First-principles data

* Y2MnPt3Ga4 [P-4m2], neutral yttrium vacancy (V(Y)), 30-atom host supercell: DFT (PBEsol) mean outward shift of the defect site's first shell of neighbours -0.010 Å, largest shift of a host atom 0.105 Å